First-principles data

## gaseous MoCpCl(CO)3, name: tricarbonylchloro(cyclopentadienyl)molybdenum
G0W0@ωB97X-D3(BJ)//ωB97X-D3(BJ) results
remark: not checked against measurements
binding energy of occupied level 19 (counted from the highest, with levels of like energy grouped): 19.0 eV
binding energy of occupied level 20 (counted from the highest, with levels of like energy grouped): 19.1 eV
binding energy of occupied level 21 (counted from the highest, with levels of like energy grouped): 22.9 eV
binding energy of occupied level 22 (counted from the highest, with levels of like energy grouped): 23.4 eV
binding energy of occupied level 23 (counted from the highest, with levels of like energy grouped): 23.5 eV
binding energy of occupied level 24 (counted from the highest, with levels of like energy grouped): 27.9 eV

## ferroelectric Pca2_1 Hf0.5Zr0.5O2(001) film sandwiched between Mo(110) electrodes under short-circuit conditions, 8 cation planes thick, ordered alloy, bcc Mo strained to fit the film, abrupt single-domain model, polarization counted from cubic fluorite, with Zn in place of all the outermost cations and 1 O removed for each outermost cation at its top interface
LDA on r²SCAN+rVV10 geometries results
remark: not checked against measurements; such voltages were far off in lab checks, mostly with the wrong sign
built-in voltage (top electron barrier minus bottom, at zero displacement field): 0.58 V

## freestanding (111)-oriented monoclinic ZrO2 (P21/c) thin film with a thickness of 5 cation layers, HCl adsorbed on both faces, 3 per 49 Å² on each
PBEsol on r²SCAN+rVV10 geometries results
remark: not checked against measurements
surface energy (mean of both faces, relative to the crystal and free HCl at 0 K): -0.04 J/m2
energy relative to the bulk monoclinic (P21/c) phase and free HCl at 0 K: -11.9 meV per cation

## Mn diffusion along the Σ13 (431)[-111] symmetric tilt grain boundary in fcc Cu
DFT-PBEsol results
remark: the same calculation in r2SCAN missed its lab check
activation energy including any defect formation (along [-111]): 1.62 eV
activation energy including any defect formation (along [2-57]): 1.62 eV

## β-Si3N4 (10-10) facet functionalized with NH2 at 4.5/nm² and NH at 4.5/nm², surface N atom (bonded to 2 H and Si, and to Al of the adsorbate; donating an H bond to N; level with the adsorbate-free surface's top heavy atom; one of 2 alike) beside intact adsorbed AlCl3, areal coverage of 0.76 per square nanometer
r²SCAN ΔSCF on r²SCAN+rVV10 geometries results
remark: its lab check passed, but had no case like this
core-level N 1s binding energy (from the vacuum level of the adsorbate-free surface, calibrated to one measured line): 403.18 eV
core-level N 1s binding-energy shift (relative to the substrate's own line): 1.83 eV
initial-state part of the N 1s shift (relative to the substrate's own line): 1.06 eV
final-state (screening) part of the N 1s shift (relative to the substrate's own line): 0.77 eV

## rutile tin dioxide, (Al_{Sn}–Al_{Sn}) defect complex, charge 0, spin 1, about C1 symmetry, nucleus: Sn with 6 O at 2.05 to 2.21 Å, 2.21 Å from the atom with the most spin
DFT-HSE06 results
remark: the isotropic part lacks core polarization
principal ¹¹⁹Sn hyperfine value (smallest in size): 72.6 MHz
principal ¹¹⁹Sn hyperfine value (middle in size): 74.5 MHz
principal ¹¹⁹Sn hyperfine value (largest in size): 85.2 MHz

## gaseous V(NHMe)4, name: tetrakis(methylamido)vanadium
PBE0-D3(BJ)//ωB97X-D3(BJ) results
remark: not checked against measurements
vertical ionization energy: 6.95 eV
adiabatic ionization energy: 6.22 eV
adiabatic electron affinity: 0.35 eV
anion vertical detachment energy: 0.97 eV

## the reaction Ni(CH2CHCH2)2* → Ni(CH2CHCH2)(CH2CCH2)* + H* on Ni-terminated δ-Ni2Si(100) (axes b < a < c) precovered with 6.7 CH3 per nm², 1.05 nm² cell
r²SCAN+rVV10//rev-vdW-DF2 results
remark: the same calculation in rev-vdW-DF2 missed its lab check on clean surfaces' barriers; the layer rearranges into a higher form than its reference, and a lower one may exist
activation barrier from the adsorbed reactant: 1.07 eV
energy of the transition state relative to the gas-phase reactant: 0.52 eV

## SiO2(101) surface (α-cristobalite) bearing 4.9 OH/nm² as single silanols, reaction O-Mn(EtCp)* + H2O + H2O → O-Mn(OH)* + EtCpH + H2O (co-reactant's ligand exchange; following O-H* + Mn(EtCp)2 → O-Mn(EtCp)* + EtCpH; the grafted Mn is bonded to one O and one OH of the surface), surface cell area 1.63 nm²
transition-state theory on rev-vdW-DF2//r²SCAN+rVV10 results
remark: r2SCAN+rVV10 missed its lab check on barriers; the products lie above the transition state
log10 of the rate constant of crossing the barrier in s⁻¹ (from the adsorbed state, 100 °C): 1.3
log10 of the rate constant of crossing the barrier in s⁻¹ (from the adsorbed state, 200 °C): 3.6
log10 of the rate constant of crossing the barrier in s⁻¹ (from the adsorbed state, 300 °C): 5.1
log10 of the rate constant of crossing the barrier in s⁻¹ (from the adsorbed state, 400 °C): 6.1

## 4H-silicon carbide, complex formed by an interstitial fluorine atom and substitutional vanadium on the silicon site, polytype: 4H, charge: -2, electron spin: 1, site: hexagonal Si, symmetry: ~Cs
PBEsol on HSE06 geometries results
net spin on all the C atoms: 0.07 electrons
net spin on all the F atoms: 0.04 electrons
net spin on all the Si atoms: 0.24 electrons
net spin on all the V atoms: 1.65 electrons

## hydroxylated (0001) slab of wurtzite ZnO (bridging OH: 5.6 nm⁻²), surface O atom (bonded to Zn, and to Sn of the adsorbate; accepting an H bond from O; 0.5 Å above the adsorbate-free surface's top heavy atom) beside the adsorbed product of the step O-Sn(NMe2)3* + H2O → O-Sn(NMe2)2(OH)* + HNMe2 (earlier: Sn(NMe2)4 binds at O-H and loses NMe2 as HNMe2), areal coverage of 0.92 per square nanometer
r²SCAN on r²SCAN+rVV10 geometries results
remark: the slab has an unscreened polarization field; the product may have lower forms
Bader charge of O (ground state): -1.23 e
Bader charge of O (with the core hole, counting its charge): -0.76 e

## ruthenium aluminide (space group Pm-3m), random distribution of aluminum vacancies, defect concentration 12% on the Al sublattice, 6.1 per 100 sites overall, FM starting configuration
DFT-PBEsol results
remark: relaxed without spin
typical distance from Al to the nearest Al: 2.87 Å
typical distance from Al to the nearest Ru: 2.53 Å
typical distance from Ru to the nearest Ru: 2.82 Å

## Ru(0001)-p(2×2)-O (θ = 1/4, hcp sites), C atom (bonded to H and 2 C, and to Ru of the surface; one of 4 alike) of intact adsorbed benzaldehyde, areal coverage of 0.99 per square nanometer
PBEsol ΔSCF on r²SCAN+rVV10 geometries results
remark: not checked against measurements; a bond of the surface opens
core-level C 1s binding-energy shift (relative to C bonded to H and 2 C in gaseous benzaldehyde, a mean over 4 such atoms, after adding the adsorbate-free surface's work function): -1.45 eV

## the gas-phase protolysis Ru(dmpd)2 + CH3OH → Ru(CH3O)(dmpd) + Hdmpd, Hdmpd: 2,4-dimethyl-1,3-pentadiene, dmpd: 2,4-dimethylpentadienyl
transition-state theory with Eckart tunneling on PBE0-D3(BJ)//ωB97X-D3(BJ) results
remark: the same calculation in ωB97M-V missed its lab check on rates
log10 of the rate constant in cm³ molecule⁻¹ s⁻¹ (100 °C, high-pressure limit): -24.9
log10 of the rate constant in cm³ molecule⁻¹ s⁻¹ (200 °C, high-pressure limit): -21.7
log10 of the rate constant in cm³ molecule⁻¹ s⁻¹ (300 °C, high-pressure limit): -20.4
log10 of the rate constant in cm³ molecule⁻¹ s⁻¹ (400 °C, high-pressure limit): -19.5

## B on Si's site with added H near the interface of Si4O5N2 on Si(001), 7.7 Å into the Si from interface 1
HISS results
remark: one site in one model; not checked against measurements
binding energy (positive if bound) relative to a free H atom (charge -1 before and after): 1.01 eV
binding energy (positive if bound) relative to a free H atom (Fermi level at the VBM of Si): 2.66 eV
binding energy (positive if bound) relative to a free H atom (Fermi level at mid-gap of Si): 1.96 eV
binding energy (positive if bound) relative to a free H atom (Fermi level at the CBM of Si): 1.25 eV

## MgO (space group Fm-3m), B on Mg's site next to Ti on Mg's site, in its lowest form at each charge
DFT-r2SCAN results
remark: not checked against measurements
lowest principal value of the elastic dipole (positive if it expands the crystal) (charge +3, Fermi level at the valence band top): 3.9 eV
middle principal value of the elastic dipole (positive if it expands the crystal) (charge +3, Fermi level at the valence band top): 6.2 eV
highest principal value of the elastic dipole (positive if it expands the crystal) (charge +3, Fermi level at the valence band top): 12.0 eV